First-principles data

monoclinic Ba2P7Br [#11], neutral P_{i}, supercell of 40 atoms / SCAN / computed width of the largest electronic gap close to E_F 1.187 eV / computed gap between the highest occupied and lowest unoccupied levels 0.000 eV
hexagonal LaPtAs (11-20) surface [#187], film thickness 8.7 Å / GGA-PBEsol / workfunction 3.71 eV
tetragonal Fe2TlS2 (100) surface [#139], film thickness 3.6 Å / PBEsol+DMFT / max. long-lived d moment (PM state) 1.346 μ_B / maximum short-time (τ = 0) d-shell moment 2.183 μ_B / QP mass enhancement 2.641
orthorhombic InGa4P3As2 [#44] / GGA-PBEsol / CBM effective mass 0.06 m₀
cubic RhZnSn [#216] / HISS / electronic DOS in a window of about ±0.2 eV centered on the Fermi energy 0.390 states/eV per atom / ⟨v_F⟩ 11.03 10⁵ m/s
triclinic AlGa3Ge4O14 [#1] / SevenNet-l3i5 (machine-learned potential) / volume per atom 12.4 Å³ per atom
La6AuAg [C2/m], Li substituting for Ag, 1 in 4 / GGA-PBEsol / electronic DOS in a window of about ±0.4 eV centered on the Fermi energy 1.213 states/eV per atom
orthorhombic MnCoCuNi [#47] / r²SCAN (remark: doubtful) / volume per atom 11.7 Å³ per atom
tetragonal ZrCuSi2 [#129], neutral V_{Zr}, supercell of 32 atoms / r²SCAN / mean radial displacement of the defect's first coordination shell (positive outward) -0.042 Å / maximum host-atom displacement 0.087 Å
MnFeSi [P-62m] / GGA-PBEsol / electronic DOS in a window of about ±0.2 eV centered on the Fermi energy 0.700 states/eV per atom / spin polarization near the Fermi level 36.89 % / G_Hill 82.65 GPa / Hill Young's modulus E_H 217.1 GPa / C11 326.1 GPa / C12 137.7 GPa
monoclinic ScSbSeTe2 [#12], 2D form, 1-layer / PET-OMAD-S (machine-learned potential) (remark: doubtful: it includes the strain energy of another functional's geometry) / formation energy per atom -0.78 eV atom⁻¹
SrIn5 [P6/mmm] / r²SCAN / a-axis lattice constant 5.206 Å / unit cell dimension c 7.092 Å